Simulation summary

RPBE//rev-vdW-DF2 predicts that the elementary step CHCC* + * → CCC* + H* on Ru(10-15) has an activation barrier from the adsorbed reactant of 1.33 eV.

transition-state theory on r²SCAN+rVV10 gives the etch step *NbO + *Cl → NbOCl(g) (the Nb is an adatom, and takes Cl from the terrace) on Nb(110) with 3.3 Cl per nm² on its terrace (1.23 nm² cell) (remark: not checked against measurements; the products lie above the transition state) a log10 of the rate constant of crossing the barrier in s⁻¹ (25 °C) of 3.3, a log10 of the rate constant of crossing the barrier in s⁻¹ (250 °C) of 7.4 and a log10 of the rate constant of crossing the barrier in s⁻¹ (600 °C) of 9.6.

HSE06 predicts that Te on O's site in monoclinic ZrO2 (space group P21/c) (on the O site with 3 Zr neighbours at a mean 2.09 Å, net spin 0 μB at charge 0 and 1 μB at charge -1) (remark: such energies were too low in their lab check) has a vertical photoionization energy (electron release from charge -1) of 1.22 eV.

DD-RSH-CAM predicts that Pd at an interstitial site (Pd_i) in monoclinic Ga2O3 (remark: a lower state may be missing; less sure for a partly filled d or f shell; the host's gap may be too wide; this method missed its lab check) has a transition level above valence band (+4/+2) of 2.06 eV, a transition level below conduction band (+4/+2) of 3.69 eV, a transition level above valence band (+2/+1) of 3.00 eV, a transition level below conduction band (+2/+1) of 2.74 eV, a transition level above valence band (+1/0) of 4.08 eV and a transition level below conduction band (+1/0) of 1.67 eV.

r²SCAN+rVV10 predicts that yttrium-doped Ga0.75Sc0.25N, rocksalt phase, doping level 2.08% of cation sites (zero stress, one Ga35Sc12YN48 special quasirandom structure (SQS)) has an effective coordination number of Ga of 5.9, a mean bond length of Ga of 2.129 Å, an effective coordination number of Sc of 5.9, a mean bond length of Sc of 2.195 Å, an effective coordination number of Y of 5.9 and a mean bond length of Y of 2.265 Å.

CCSD(T)//PBE0-D3(BJ) gives the gas-phase reaction ZnFCl → ZnCl + F a bond dissociation enthalpy at 298 K of 511.4 kJ/mol.

CCSD(T)//ωB97X-D3(BJ) predicts that the gas-phase dissociative ionization e⁻ + PCl2(OiPr) → PCl2⁺ + OiPr + 2 e⁻ (remark: not checked against measurements) has a thermochemical threshold energy at 0 K of 12.50 eV.

r2SCAN gives an O atom (bonded to 2 In and 1 Zn at 1.89 to 2.05 Å) (the lower in coupling of 2 such) in In-Ga-Zn oxide (amorphous, 4:2:3 metal atomic ratio) (quenched, defect-free, sample ID 3) (remark: such values missed their lab check; a learned potential made the glass) a quadrupole coupling C_Q of ¹⁷O of -5.30 MHz and a field-gradient asymmetry η of 0.84.

HSE06 predicts that Fe at an interstitial site (Fe_i) in 4H-SiC (space group P63mc) (4H polytype, charge -1, spin 1/2, about C1 symmetry, nucleus: C with 4 Si at 1.80 to 2.03 Å and 1 Fe at 1.98 Å, 1.98 Å from the atom with the most spin) has a principal ¹³C hyperfine value (smallest in size) of 3.67 MHz, a principal ¹³C hyperfine value (middle in size) of -6.80 MHz, a principal ¹³C hyperfine value (largest in size) of -11.5 MHz and a core-polarization part of the isotropic ¹³C hyperfine coupling of -6.02 MHz.

ωB97M-V//ωB97X-D3(BJ) gives the gas-phase ion-pair formation e⁻ + SnH2(OMe2) → SnH(OMe2)⁺ + H⁻ + e⁻ (remark: not checked against measurements) a thermochemical threshold energy at 0 K of 7.94 eV.

CCSD(T)//PBE0-D3(BJ) gives the gas-phase reaction Be(OiPr)2 → Be(OiPr) + OiPr (remark: not checked against measurements) a bond dissociation enthalpy at 298 K of 523.6 kJ/mol.

r2SCAN predicts that off-center substitutional F on the Al site in Al (space group Fm-3m) (periodic simulation cell of 108 sites) (remark: not checked against measurements) has a site preference energy (by which it's more stable than interstitial F, with any replaced atom going to the bulk) of 0.28 eV.